Calculated properties

According to HSE06-D3(BJ)//r2SCAN+rVV10, the reaction SiF4(g) → SiF3* + F* (dissociative adsorption) at two neighbouring rebonded atoms at a step's foot (bare Si and bare Si) on Si(001)-(2×1) with SB steps having rebonded edges and H passivation away from the reaction site (A = 4.73 nm² per surface cell) (remark: not checked against measurements) has a pre-reaction adsorption energy, negative when bound of 0.06 eV and a reaction energy with the separated reactants as the zero of energy, to the product of -2.20 eV.
According to ωB97M-V//ωB97X-D3(BJ), the gas-phase dissociation CH2FCH2 → CH2F + CH2 (parent molecule: 2-fluoroethyl radical) (remark: not checked against measurements) has a ΔE<sub>diss</sub>(0 K) of 4.30 eV.
According to r2SCAN + transition-state theory with a kT/h prefactor, oxygen atom at a regular site near the amorphous Al<sub>2</sub>O<sub>3</sub>/amorphous InGaZnO<sub>4</sub> interface (0.2 Å into the amorphous InGaZnO4 from interface 1, total charge +1, reaction: O-H → H on another O, sought towards the channel's middle) (remark: one path at one site in one model; not checked against measurements) has a log10 k_−1 (k_−1 in s⁻¹, reverse step, ZPE-corrected) at 125 °C of 10.7 and a log10 k_−1 (k_−1 in s⁻¹, reverse step, ZPE-corrected) at 400 °C of 11.8.
At the rev-vdW-DF2 level, N<sub>2</sub>H<sub>4</sub> adsorbed on the Mo/N-terminated (001) surface of β-Mo<sub>2</sub>N (remark: this method missed its lab check on binding energies) shows a ΔG<sub>ads</sub> (harmonic approximation, 200 °C, 10 Pa) of -0.50 eV, a ΔG<sub>ads</sub> (harmonic approximation, 300 °C, 10 Pa) of -0.24 eV and a ΔG<sub>ads</sub> (harmonic approximation, 400 °C, 10 Pa) of 0.02 eV.
According to r2SCAN, interstitial F next to interstitial H in diamond-cubic Ge in Fd-3m (at the measured lattice, charge 0, C3v symmetry, local vibrational mode: the highest of 3, mainly a stretch of Ge-H) (remark: the structure may be metastable in r2SCAN) has a fraction of the mode's kinetic energy localized on the defect's H atom of 0.99 and a displacement angle θ relative to ⟨111⟩ (defect H) of 0 deg.
At the optB88-vdW//rev-vdW-DF2 level, the reaction Ru(acac)3* → Ru(CH3C(O)CC(CH3)O)(acac)2* + H* on Ru/Si-terminated CsCl-type RuSi(110) (acac: acetylacetonate) (remark: this method puts whole depositions too far uphill) shows a reaction energy for separately adsorbed reactants and products of -1.29 eV.
At the scalar-relativistic Hartree-Fock level, an isolated pair of neutral Fe and I atoms (lowest electronic state found, head-on collision, by centre-of-mass energy) (remark: not checked against measurements) shows an internuclear separation at closest approach for E = 1 eV of 2.021 Å, an internuclear separation at closest approach for E = 3 eV of 1.912 Å, an internuclear separation at closest approach for E = 10 eV of 1.692 Å, an internuclear separation at closest approach for E = 30 eV of 1.426 Å, an internuclear separation at closest approach for E = 100 eV of 1.128 Å and an internuclear separation at closest approach for E = 300 eV of 0.873 Å.
According to r2SCAN ΔSCF on r2SCAN+rVV10 geometries, a surface Ir atom (bonded to 9 Ir, and to N and Zr of the adsorbate; 0.2 Å above the adsorbate-free surface's top heavy atom; one of 2 alike) beside reacted ZrCp(NMe2)3 (split into C9H17N2Zr (on Ir) and C2H6N (on Ir)) on bare Ir(111) surface (surface coverage 0.98 nm⁻²) (remark: its lab check passed, but had no case like this; other products may be lower) has an Ir 4f7/2 core-level binding energy relative to E<sub>F</sub> (calibrated against one experimental peak) of 60.68 eV, an Ir 4f7/2 relative binding energy (substrate line set to zero) of -0.13 eV, an initial-state Ir 4f7/2 chemical shift referenced to the substrate signal of -0.25 eV and a final-state contribution to the Ir 4f7/2 core-level shift relative to the substrate peak of 0.12 eV.
According to r2SCAN, Ru at the Cu/α-Al<sub>2</sub>O<sub>3</sub> coincidence phase boundary, (111) plane of Cu against the Al-terminated (0001) plane of α-Al<sub>2</sub>O<sub>3</sub> (substitutional on Cu (1.6 Å from the interface plane, one solute per 0.72 nm²), 13:4 commensurate cells, misorientation 13.9°, Al<sub>2</sub>O<sub>3</sub> strains -4.2% and -4.2%) (remark: not checked against measurements; an idealized interface, with no sites tried inside the Al2O3; the cell's two interfaces act on each other across the thin layer) has a ΔE<sub>seg</sub> (bulk Cu substitutional reference, negative = exothermic segregation) of 0.09 eV.
According to HSE06, Mg-doped m-HfO<sub>2</sub> (P21/c), 9.38 cat% Mg, with 4.69% compensating O vacancies (cell and ions relaxed to zero stress, single Hf<sub>29</sub>Mg<sub>3</sub>O<sub>61</sub> SQS cell) has an average clamped static dielectric constant of 16.0, a lowest principal low-frequency permittivity at constant strain, electronic plus ionic of 14.1, an intermediate principal value of the clamped static dielectric tensor of 16.6 and a largest principal low-frequency dielectric constant, clamped (fixed strain) of 17.2.
According to PBEsol, Sr-substituted wurtzite Zn<sub>0.67</sub>Mg<sub>0.33</sub>O (4.17% cation-site substitution) (cell and ions relaxed to zero stress, single Zn<sub>30</sub>Mg<sub>16</sub>Sr<sub>2</sub>O<sub>48</sub> SQS cell) (remark: not checked against measurements) has a unit-cell edge length a of 3.277 Å and a cell length c of 5.195 Å.
At the PBE0-D3(BJ)//ωB97X-D3(BJ) level, gaseous TiF(NH3)⁺ (triplet, cation of: amminefluorotitanium) (remark: the singlet is spin-contaminated, so the true gap is probably about twice this) shows a singlet energy relative to the triplet (without ZPE) of 0.27 eV.
According to r2SCAN+rVV10//rev-vdW-DF2, splitting of chemisorbed CH<sub>2</sub>CH into adsorbed C<sub>2</sub>H<sub>2</sub> and a hydrogen adatom on Al-terminated θ-CuAl<sub>2</sub>(001) (remark: not checked against measurements) has a reaction energy for separately adsorbed reactants and products of 0.89 eV.
At the PBEsol level, La-substituted wurtzite Al<sub>0.83</sub>Sc<sub>0.17</sub>N (4.17% cation-site substitution) (fully relaxed, one Al<sub>38</sub>Sc<sub>8</sub>La<sub>2</sub>N<sub>48</sub> SQS, uniform switching through the layered hexagonal (P6_3/mmc) structure) (remark: the same calculation in r2SCAN+rVV10 missed its lab check; real films switch at far lower fields) shows a homogeneous-switching coercive field from the path's steepest slope, forward of 19.7 MV/cm and an intrinsic E<sub>c</sub> from the steepest slope of the path (backward) of 19.8 MV/cm.
According to ωB97M-V//ωB97X-D3(BJ), Bi(NH<sub>2</sub>)<sub>2</sub>⁻(g) → Bi(NH<sub>2</sub>)(g) + NH<sub>2</sub>⁻(g) (remark: not checked against measurements) has a ΔE<sub>diss</sub>(0 K) of 2.46 eV.
According to ωB97M-V/SMD//B3LYP-D4, the first transition state in the aqueous cleavage of the Sn-O bond of Sn(OH)3-OSi(OH)3 (a cluster model of a silicate of Sn) by H2O2 (keeping its O-O bond) (3 further explicit waters, etchant at 1 mol/L, a path on which the metal first binds the new group; at this point: Sn-O forms) has a Wiberg bond index of the Sn–O bond to the leaving group of 0.54, an intrinsic atomic orbital (IAO) charge on the Sn center of 1.98 e, a net atomic charge of the leaving O from IAO population analysis of -1.04 e and a WBI(Sn–O, forming) of 0.05.
According to BEEF-vdW on rescaled rev-vdW-DF2 geometries, C in place of one Al atom 4.1 Å below the Al/Co-terminated CoAl(110) surface (C relaxes off the site) (remark: the same calculation in rev-vdW-DF2 missed its lab check on pure metals) has an E<sub>sub</sub> (C from CH<sub>4</sub>(g) − 2 H<sub>2</sub>(g), Al to Al(s)) of 5.13 eV.
At the ωB97X-D3(BJ) level, the abstraction reaction MoCl<sub>4</sub> + CH<sub>3</sub> → MoCl<sub>3</sub> + CH<sub>3</sub>Cl in the gas phase shows a Hirshfeld atomic charge of molybdenum in product 1 of 0.56 e, a d(C–Cl) of the new bond in the second product of 1.77 Å, a Mayer bond order between the newly bonded C and Cl atoms in the second product of 0.97 and a partial atomic charge of carbon in the second product (Hirshfeld method) of -0.08 e.
According to transition-state theory on rev-vdW-DF2//r2SCAN+rVV10, the reaction Hf(NEtMe)4 → C12H31HfN4* + H* (by C-H scission; Hf(NEtMe)4 = tetrakis(ethylmethylamido)hafnium) at a full inhibitor layer of (dimethylamino)trimethylsilane (bound by SiMe3(NMe2) → SiC5H14N* + ½ H2; 1.9 per nm²), less one molecule per cell, on pristine Ru(0001) (surface cell area 1.57 nm², p = 10 Pa) (remark: not checked against measurements; an unconfirmed saddle; assumes that the H is carried off; the inhibitors move aside, over an unknown barrier; with estimated vibrations) has a common logarithm of the net per-site reaction rate in s⁻¹ at 150 °C, competition from other reactions ignored of 4.1, a common logarithm of the net per-site reaction rate in s⁻¹ at 250 °C, competition from other reactions ignored of 4.1 and a common logarithm of the net per-site reaction rate in s⁻¹ at 350 °C, competition from other reactions ignored of 4.0.
At the r2SCAN level, an O atom (neighbours Ga at 1.83 Å (which has 4 O), Zn at 1.98 Å (5 O), In at 2.04 Å (5 O)) in InGaZnO<sub>4</sub> in the amorphous phase (quenched structure 3, no defects) (remark: not checked against measurements; a learned potential made the glass) shows a ΔE<sub>B</sub>(O 1s, initial state) with respect to the pristine-film O average of -0.04 eV.
At the r2SCAN+rVV10//rev-vdW-DF2 level, SiFI₃ on Ni/Si-terminated NiSi(111) (remark: the same calculation in rev-vdW-DF2 missed its lab check) shows a chemisorption or physisorption energy (negative if bound) of -0.77 eV and a ΔE<sub>form</sub> (ref. HF(g), SiH<sub>4</sub>(g), HI(g), H<sub>2</sub>(g)) of -4.10 eV.
According to HSE06 on r2SCAN+rVV10 geometries, a substrate-free HfO<sub>2</sub> film 8 cation layers thick, cut parallel to the (100) plane of the tetragonal P42/nmc crystal (top and bottom surfaces each with 3 O swapped for as many NH per 37 Å², Miller indices of the 3.6 × 3.6 × 5.2 Å cell) (remark: not checked against measurements; it may have no barrier to the lower form; only metastable) has a surface formation energy (mean of both faces, relative to the crystal and free NH3 and H2O at 0 K) of 2.61 J m-2 and an energy with respect to the bulk monoclinic (P21/c) phase and isolated NH<sub>3</sub> and H<sub>2</sub>O molecules at 0 K of 904.4 meV per cation.
At the PBE0-D3(BJ) level, the gas-phase reaction LuH3 → LuH2 + H (remark: not checked against measurements) shows a BDE at 298 K of 284.8 kJ/mol and an entropy change of the reaction at 298 K and 1 bar of 106 J/(mol K).
At the optB88-vdW//rev-vdW-DF2 level, atomic iodine adsorbed as a layer on Si/Ti-terminated Ti<sub>5</sub>Si<sub>3</sub>(0001) (in-plane cell area 1.44 nm²) (remark: not checked against measurements; its magnetic state may differ from rev-vdW-DF2's) shows an adlayer formation energy per adsorbate at 4.2/nm², with gas-phase I2 as the reference state of -2.11 eV, an adlayer formation energy per adsorbate at 6.3/nm², with gas-phase I2 as the reference state of -1.79 eV, an adlayer formation energy per adsorbate at 7.6/nm², with gas-phase I2 as the reference state of -1.48 eV and an adlayer formation energy per adsorbate at 9.0/nm², with gas-phase I2 as the reference state of -1.20 eV.